First-principles data

HISS + transition-state theory with r2SCAN prefactors predicts that an O vacancy in amorphous Ga2O3 (180-atom sample no. 4) (remark: a learned potential made the glass; not checked against measurements; corrected for the glass's own relaxation; a lower path may be missing) has a log10 of the defect diffusion coefficient in cm²/s for charge state +2 at 100 °C of -25.5, a log10 of the defect diffusion coefficient in cm²/s for charge state +2 at 200 °C of -20.2, a log10 of the defect diffusion coefficient in cm²/s for charge state +2 at 300 °C of -16.8 and a log10 of the defect diffusion coefficient in cm²/s for charge state +2 at 400 °C of -14.4. HSE06 (relaxed in HSE06) + transition-state theory with r2SCAN prefactors predicts that interstitial H in amorphous Ga-Zn oxide (Ga:Zn = 2:1) (168-atom sample no. 5) (remark: a learned potential made the glass; the activation energy is too high, to judge by measurements) has a log10 of the defect diffusion coefficient in cm²/s for charge state +1 at 100 °C of -17.2, a log10 of the defect diffusion coefficient in cm²/s for charge state +1 at 200 °C of -14.0, a log10 of the defect diffusion coefficient in cm²/s for charge state +1 at 300 °C of -12.0 and a log10 of the defect diffusion coefficient in cm²/s for charge state +1 at 400 °C of -10.5. HSE06 + transition-state theory with r2SCAN prefactors predicts that V_O in amorphous In-Ga-O (In:Ga = 2:1 at. ratio) (independent structural model 2 with 180 atoms) (remark: a learned potential made the glass; not checked against measurements; the highest saddle's energy is only estimated) has a log10 of the defect diffusion coefficient in cm²/s for charge state +2 at 100 °C of -18.2, a log10 of the defect diffusion coefficient in cm²/s for charge state +2 at 200 °C of -14.6, a log10 of the defect diffusion coefficient in cm²/s for charge state +2 at 300 °C of -12.3 and a log10 of the defect diffusion coefficient in cm²/s for charge state +2 at 400 °C of -10.6. r2SCAN + transition-state theory gives V_O in amorphous In-Ga-O (In:Ga = 1:2 at. ratio) (independent structural model 4 with 180 atoms) (remark: a learned potential made the glass; not checked against measurements; corrected for the glass's own relaxation) a base-10 logarithm of the defect diffusivity in cm²/s at 100 °C, Fermi energy at the conduction band edge, with trapping at charge 0 of -16.4, a base-10 logarithm of the defect diffusivity in cm²/s at 200 °C, Fermi energy at the conduction band edge, with trapping at charge 0 of -13.4, a base-10 logarithm of the defect diffusivity in cm²/s at 300 °C, Fermi energy at the conduction band edge, with trapping at charge 0 of -11.5 and a base-10 logarithm of the defect diffusivity in cm²/s at 400 °C, Fermi energy at the conduction band edge, with trapping at charge 0 of -10.1. DD-PBE0 + transition-state theory with r2SCAN prefactors predicts that V_O in amorphous Ga-Zn-O (Ga:Zn = 1:2 at. ratio) (average of all samples) (remark: a learned potential made the glass; not checked against measurements) has a log10 of the defect diffusion coefficient in cm²/s for charge state +2 at 100 °C of -21.9, a log10 of the defect diffusion coefficient in cm²/s for charge state +2 at 200 °C of -17.4, a log10 of the defect diffusion coefficient in cm²/s for charge state +2 at 300 °C of -14.6 and a log10 of the defect diffusion coefficient in cm²/s for charge state +2 at 400 °C of -12.6. HISS + transition-state theory with r2SCAN prefactors gives amorphous InGaZnO₄ with an O vacancy, quenched at a rate of 270 K/ps (average of all samples) (remark: a learned potential made the glass; not checked against measurements) a base-10 logarithm of the defect diffusivity in cm²/s at 100 °C, Fermi energy at the conduction band edge, with trapping at charge 0 of -27.0, a base-10 logarithm of the defect diffusivity in cm²/s at 200 °C, Fermi energy at the conduction band edge, with trapping at charge 0 of -21.5, a base-10 logarithm of the defect diffusivity in cm²/s at 300 °C, Fermi energy at the conduction band edge, with trapping at charge 0 of -17.9 and a base-10 logarithm of the defect diffusivity in cm²/s at 400 °C, Fermi energy at the conduction band edge, with trapping at charge 0 of -15.3. r2SCAN + transition-state theory gives V_O in amorphous In-Zn-O (In:Zn = 5:1 at. ratio) (independent structural model 4 with 174 atoms) (remark: a learned potential made the glass; not checked against measurements; corrected for the glass's own relaxation) a log10 of the defect diffusion coefficient in cm²/s for charge state +2 at 100 °C of -18.7, a log10 of the defect diffusion coefficient in cm²/s for charge state +2 at 200 °C of -15.0, a log10 of the defect diffusion coefficient in cm²/s for charge state +2 at 300 °C of -12.5 and a log10 of the defect diffusion coefficient in cm²/s for charge state +2 at 400 °C of -10.8. HISS + transition-state theory with r2SCAN prefactors gives oxygen vacancy in amorphous indium–gallium–zinc oxide (In:Ga:Zn atomic ratio 2:1:3) (independent structural model 6 with 162 atoms) (remark: a learned potential made the glass; not checked against measurements; the highest saddle's energy is only estimated) a log10 of the defect diffusion coefficient in cm²/s for charge state +2 at 100 °C of -22.0, a log10 of the defect diffusion coefficient in cm²/s for charge state +2 at 200 °C of -17.8, a log10 of the defect diffusion coefficient in cm²/s for charge state +2 at 300 °C of -15.0 and a log10 of the defect diffusion coefficient in cm²/s for charge state +2 at 400 °C of -13.1. HSE06 (relaxed in HSE06) + transition-state theory with r2SCAN prefactors predicts that an O vacancy in amorphous In-Ga oxide (In:Ga = 3:1) (180-atom sample no. 6) (remark: a learned potential made the glass; not checked against measurements; corrected for the glass's own relaxation) has a log10 of the defect diffusion coefficient in cm²/s for charge state +2 at 100 °C of -17.8, a log10 of the defect diffusion coefficient in cm²/s for charge state +2 at 200 °C of -14.2, a log10 of the defect diffusion coefficient in cm²/s for charge state +2 at 300 °C of -11.8 and a log10 of the defect diffusion coefficient in cm²/s for charge state +2 at 400 °C of -10.1. HSE06 + transition-state theory with r2SCAN prefactors gives oxygen vacancy in amorphous indium–gallium–zinc oxide (In:Ga:Zn atomic ratio 5:1:6) (independent structural model 1 with 162 atoms) (remark: a learned potential made the glass; not checked against measurements; the highest saddle's energy is only estimated) a log10 of the defect diffusion coefficient in cm²/s for charge state +2 at 100 °C of -17.3, a log10 of the defect diffusion coefficient in cm²/s for charge state +2 at 200 °C of -13.9, a log10 of the defect diffusion coefficient in cm²/s for charge state +2 at 300 °C of -11.7 and a log10 of the defect diffusion coefficient in cm²/s for charge state +2 at 400 °C of -10.3. DD-PBE0 + transition-state theory with r2SCAN prefactors predicts that oxygen vacancy in amorphous indium–gallium–zinc oxide (In:Ga:Zn atomic ratio 3:2:1) (independent structural model 1 with 174 atoms) (remark: a learned potential made the glass; not checked against measurements; the highest saddle's energy is only estimated) has a base-10 logarithm of the defect diffusivity in cm²/s at 100 °C, Fermi energy at the conduction band edge, with trapping at charge 0 of -26.7, a base-10 logarithm of the defect diffusivity in cm²/s at 200 °C, Fermi energy at the conduction band edge, with trapping at charge 0 of -21.0, a base-10 logarithm of the defect diffusivity in cm²/s at 300 °C, Fermi energy at the conduction band edge, with trapping at charge 0 of -17.4 and a base-10 logarithm of the defect diffusivity in cm²/s at 400 °C, Fermi energy at the conduction band edge, with trapping at charge 0 of -14.8. r2SCAN + transition-state theory predicts that interstitial H in amorphous In-Ga-Zn oxide (In:Ga:Zn = 1:4:1) (mean over samples) (remark: a learned potential made the glass; the activation energy is too high, to judge by measurements) has a base-10 logarithm of the defect diffusivity in cm²/s at 100 °C, Fermi energy at the conduction band edge, with trapping at charge -1 of -19.8, a base-10 logarithm of the defect diffusivity in cm²/s at 200 °C, Fermi energy at the conduction band edge, with trapping at charge -1 of -15.9, a base-10 logarithm of the defect diffusivity in cm²/s at 300 °C, Fermi energy at the conduction band edge, with trapping at charge -1 of -13.3 and a base-10 logarithm of the defect diffusivity in cm²/s at 400 °C, Fermi energy at the conduction band edge, with trapping at charge -1 of -11.5. DD-PBE0 + transition-state theory with r2SCAN prefactors predicts that interstitial H in amorphous In-Ga-Zn oxide (In:Ga:Zn = 2:1:2) (161-atom sample no. 3) (remark: a learned potential made the glass; the activation energy is too high, to judge by measurements) has a log10 of the defect diffusion coefficient in cm²/s for charge state +1 at 100 °C of -15.9, a log10 of the defect diffusion coefficient in cm²/s for charge state +1 at 200 °C of -13.1, a log10 of the defect diffusion coefficient in cm²/s for charge state +1 at 300 °C of -11.2 and a log10 of the defect diffusion coefficient in cm²/s for charge state +1 at 400 °C of -9.9. DD-PBE0 + transition-state theory with r2SCAN prefactors gives an O vacancy in amorphous In-Ga-Zn oxide (In:Ga:Zn = 3:1:1) (mean over samples) (remark: a learned potential made the glass; not checked against measurements) a base-10 logarithm of the defect diffusivity in cm²/s at 100 °C, Fermi energy at the conduction band edge, with trapping at charge 0 of -20.4, a base-10 logarithm of the defect diffusivity in cm²/s at 200 °C, Fermi energy at the conduction band edge, with trapping at charge 0 of -16.2, a base-10 logarithm of the defect diffusivity in cm²/s at 300 °C, Fermi energy at the conduction band edge, with trapping at charge 0 of -13.6 and a base-10 logarithm of the defect diffusivity in cm²/s at 400 °C, Fermi energy at the conduction band edge, with trapping at charge 0 of -11.7. DD-PBE0 + transition-state theory with r2SCAN prefactors predicts that interstitial H in a non-crystalline In-Ga-Zn mixed oxide (In:Ga:Zn = 1:3:2 by moles of metal) (independent structural model 5 with 168 atoms) (remark: a learned potential made the glass; the activation energy is too high, to judge by measurements; the highest saddle's energy is only estimated) has a log10 of the defect diffusion coefficient in cm²/s for charge state +1 at 100 °C of -20.9, a log10 of the defect diffusion coefficient in cm²/s for charge state +1 at 200 °C of -16.7, a log10 of the defect diffusion coefficient in cm²/s for charge state +1 at 300 °C of -14.0 and a log10 of the defect diffusion coefficient in cm²/s for charge state +1 at 400 °C of -12.1. HSE06 (relaxed in HSE06) + transition-state theory with r2SCAN prefactors predicts that a-Ga-Zn-O (Ga:Zn = 1:1) containing an H_i defect (independent structural model 3 with 162 atoms) (remark: a learned potential made the glass; the activation energy is too high, to judge by measurements; the highest saddle's energy is only estimated) has a log10 of the defect diffusion coefficient in cm²/s for charge state +1 at 100 °C of -18.2, a log10 of the defect diffusion coefficient in cm²/s for charge state +1 at 200 °C of -14.5, a log10 of the defect diffusion coefficient in cm²/s for charge state +1 at 300 °C of -12.0 and a log10 of the defect diffusion coefficient in cm²/s for charge state +1 at 400 °C of -10.3. HSE06 (relaxed in HSE06) + transition-state theory with r2SCAN prefactors predicts that a-In-Zn-O (In:Zn = 2:1) containing an H_i defect (independent structural model 2 with 168 atoms) (remark: a learned potential made the glass; the activation energy is too high, to judge by measurements) has a log10 of the defect diffusion coefficient in cm²/s for charge state +1 at 100 °C of -19.0, a log10 of the defect diffusion coefficient in cm²/s for charge state +1 at 200 °C of -15.1, a log10 of the defect diffusion coefficient in cm²/s for charge state +1 at 300 °C of -12.6 and a log10 of the defect diffusion coefficient in cm²/s for charge state +1 at 400 °C of -10.8. DD-PBE0 + transition-state theory with r2SCAN prefactors predicts that a-Ga-Zn-O (Ga:Zn = 5:1) containing an H_i defect (independent structural model 6 with 174 atoms) (remark: a learned potential made the glass; the activation energy is too high, to judge by measurements) has a base-10 logarithm of the defect diffusivity in cm²/s at 100 °C, Fermi energy at the conduction band edge, with trapping at charge -1 of -31.4, a base-10 logarithm of the defect diffusivity in cm²/s at 200 °C, Fermi energy at the conduction band edge, with trapping at charge -1 of -24.8, a base-10 logarithm of the defect diffusivity in cm²/s at 300 °C, Fermi energy at the conduction band edge, with trapping at charge -1 of -20.4 and a base-10 logarithm of the defect diffusivity in cm²/s at 400 °C, Fermi energy at the conduction band edge, with trapping at charge -1 of -17.4. HSE06 + transition-state theory with r2SCAN prefactors predicts that interstitial H in amorphous In-Zn oxide (In:Zn = 1:3) (153-atom sample no. 5) (remark: a learned potential made the glass; the activation energy is too high, to judge by measurements; the highest saddle's energy is only estimated) has a log10 of the defect diffusion coefficient in cm²/s for charge state +1 at 100 °C of -19.6, a log10 of the defect diffusion coefficient in cm²/s for charge state +1 at 200 °C of -15.8, a log10 of the defect diffusion coefficient in cm²/s for charge state +1 at 300 °C of -13.4 and a log10 of the defect diffusion coefficient in cm²/s for charge state +1 at 400 °C of -11.6. DD-PBE0 + transition-state theory with r2SCAN prefactors gives interstitial H in a non-crystalline In-Ga-Zn mixed oxide (In:Ga:Zn = 4:1:1 by moles of metal) (independent structural model 6 with 174 atoms) (remark: a learned potential made the glass; the activation energy is too high, to judge by measurements) a log10 of the defect diffusion coefficient in cm²/s for charge state +1 at 100 °C of -22.5, a log10 of the defect diffusion coefficient in cm²/s for charge state +1 at 200 °C of -17.7, a log10 of the defect diffusion coefficient in cm²/s for charge state +1 at 300 °C of -14.6 and a log10 of the defect diffusion coefficient in cm²/s for charge state +1 at 400 °C of -12.4. HISS + transition-state theory with r2SCAN prefactors gives oxygen vacancy in amorphous indium–gallium–zinc oxide (In:Ga:Zn atomic ratio 2:3:1) (independent structural model 5 with 174 atoms) (remark: a learned potential made the glass; not checked against measurements) a log10 of the defect diffusion coefficient in cm²/s for charge state +2 at 100 °C of -24.1, a log10 of the defect diffusion coefficient in cm²/s for charge state +2 at 200 °C of -19.2, a log10 of the defect diffusion coefficient in cm²/s for charge state +2 at 300 °C of -16.1 and a log10 of the defect diffusion coefficient in cm²/s for charge state +2 at 400 °C of -13.9.